Formula  Symmetry  System  Theory  Remark  Energy of formation [eV]
In5NAs4  #8  neutral interstitial In (In_i), 30-atom cell, chemical potentials of the pure elements  r2SCAN  doubtful: a reported test of magnetic order or of stability may not show what is said of it  -0.3
MgZn3O4  P3m1  neutral Zn interstitial, 32-atom cell, from the pure elements  BLYP  doubtful: it includes the strain energy of another functional's geometry  4.9
indium gallium selenide InGa3Se4  #156  neutral In monovacancy (V_In), biaxially strained by -1% in the (0001) plane, supercell of 32 atoms, pure-element chemical potentials  PBE+D3(BJ)  -  2.9
stannite Cu2HgSiTe4  I-42m  neutral Cu-on-Hg antisite, 32-atom cell, from the pure elements  AM05  doubtful: it includes the strain energy of another functional's geometry  0.9
AlB3N2P2  Cm  neutral P vacancy (3-fold site), 32-atom cell, from the pure elements  PBE+D3(BJ)  -  2.1
Ga3Al3N5P  #156  neutral interstitial N (N_i), 36-atom cell, chemical potentials of the pure elements  LDA  doubtful: it includes the strain energy of another functional's geometry  -1.0
In2Ga2As3Sb  Pm  neutral Ga-on-As antisite (site 3 of 3), 32-atom cell, from the pure elements  PBE  -  1.5
indium gallium nitride InGaN2  #156  neutral In antisite on the Ga site (In_Ga) (site 1 of 4), 48-atom cell, chemical potentials of the pure elements  LDA  -  0.9
palladium selenide PdSe2  #61  neutral Se monovacancy (V_Se), 24-atom simulation cell, Se-rich chemical potentials  optB88-vdW  doubtful: it includes the strain energy of another functional's geometry  0.8
4H-SiC  -  neutral C monovacancy (V_C) (site 2 of 2), 32-atom simulation cell, Si-rich chemical potentials  PBE  -  3.5
InGaAl2Sb4  I-42m  neutral Ga-on-Al antisite, 32-atom cell, from the pure elements  LDA  -  0.1
Th2SiGe  Pmc21  neutral Ge interstitial, 32-atom cell, from the pure elements  PBEsol  -  1.9
ZrCuSiAs  #129  neutral As monovacancy (V_As), 32-atom cell, chemical potentials of the pure elements  PBE  -  2.1
zirconium nitride ZrN  #139  neutral N monovacancy (V_N), biaxially strained by -0.75% in the (001) plane, supercell of 32 atoms, zirconium-rich  PET-MAD-S 1.6 (machine-learned potential)  -  -1.0
InGaP2  Pm  neutral Ga-on-In antisite (site 1 of 3), 24-atom cell, from the pure elements  PBEsol  doubtful  -0.3
aluminum oxide Al2O3  #160  neutral O monovacancy (V_O) (site 1 of 3), 35-atom simulation cell, O-rich chemical potentials  r²SCAN+D3(BJ)  doubtful: it includes the strain energy of another functional's geometry  6.4
Au-Ag-In compound Au3AgIn  #156  neutral In antisite on the Au site (In_Au) (next to 3 Ag, 6 Au and 2 In), 30-atom cell, chemical potentials of the pure elements  vdW-DF-C09  doubtful: it includes the strain energy of another functional's geometry  -0.2
copper indium gallium oxide Cu2InGaO4  #12  neutral In monovacancy (V_In), 32-atom cell, chemical potentials of the pure elements  r2SCAN  doubtful  5.1
cobalt nickel silicide CoNiSi4  #12  neutral Si antisite on the Co site (Si_Co), 36-atom cell, chemical potentials of the pure elements  PET-OMat-S (machine-learned potential)  -  3.3
M'-type YTaO4  -  neutral O monovacancy (V_O) (3-fold site), 24-atom cell, chemical potentials of the pure elements  MACE-MPA-0+D3(BJ) (machine-learned potential)  -  6.5
cadmium zinc sulfide CdZn7S8  #156  neutral S monovacancy (V_S) (site 8 of 8), 48-atom cell, chemical potentials of the pure elements  PBE  -  3.2
B1 HfN  -  neutral interstitial N (N_i), 32-atom simulation cell, N-rich chemical potentials  PET-OMat-S (machine-learned potential)  -  2.8
CaBe2Ge2  P4/nmm  neutral Be-on-Ge antisite (4-fold site), 30-atom cell, from the pure elements  PBE  -  0.6
WMoSe2Te2  #187  neutral Se antisite on the W site (Se_W), 24-atom cell, chemical potentials of the pure elements  LDA  doubtful: it includes the strain energy of another functional's geometry  1.9